Compound  Space group  System  Functional  Remark  Magnetic moment [μB/atom]
Cu3GeO4  -  (010) surface slab, about 11 Å thick (on the ordered crystal's own axes), with Se for the outermost O  r²SCAN  -  0.0
HfVS2Se2  Cm  free-standing 2D crystal, 1 layer  optPBE-vdW  -  0.2
HfFeGe  I4/mmm  -  mBEEF  -  0.6
Co8ZnCdSi6  R3  -  GGA-PBEsol  -  0.2
MnFeAs  F-43m  -  PBEsol+SOC  -  0.7
Co2Cu5  Immm  (100) facet, 6.1 Å film  GGA-PBEsol  -  0.5
Fe2Co2Al  R-3m  (0001) facet, 12.3 Å film  r²SCAN  -  1.7
W4Mn3Cr5Ge2Si2  Fmm2  -  GGA-PBEsol  -  0.2
IrNi5  P-62m  (10-10) facet, 11.3 Å film  GGA-PBEsol  -  0.6
Fe (iron)  P6/mmm  (10-10) facet, 7.8 Å film  SCAN+rVV10  doubtful  2.7
Gd2SCl4  C2/c  (001) facet, 6.8 Å film  HSE  -  2.0
CrSi2 (chromium disilicide)  Fddd  (001) facet, 10.5 Å film  HSE  doubtful  0.3
MnPt3Cu  Cmcm  (001) facet, 7.7 Å film  HSE12s  not the ground state  1.0
MnHfSb2  P-3m1  -  BLYP  -  0.8
ScMnSi  -  (100) surface slab, about 8 Å thick (on the ordered crystal's own axes)  GGA-PBEsol  -  0.7
Fe6SiGe2  P-62m  (10-10) facet, 22.3 Å film  r²SCAN  -  1.5
MnIr4  I4/m  (001) facet, 7.6 Å film  r²SCAN  not the ground state  0.6
Nb2V3Mo2  R-3m  (0001) facet, 6.2 Å film  SOGGA  -  0.7
HfZrV2Se8  C2/m  free-standing 2D crystal, 2 layers  HSE06+D3(BJ)  -  0.2
Co2GaAl  -  (110) film, about 8 Å thick, with Mn for the outermost Al  GGA-PBEsol  -  0.5
Co5CuGa4  P4/mmm  (101) facet, 11.1 Å film  BEEF-vdW  -  0.2
HMnCl3  P-1  -  HISS  not the ground state  1.0
FePt5  P-62m  (10-10) facet, 12.4 Å film  r²SCAN  -  0.9
MoCo3  Pmmn  (001) surface, 8.8 Å film  r²SCAN  doubtful  0.7